Computed values

PBEsol gives zincblende SiC an energy relative to the R3m structure of 0.32 meV/atom.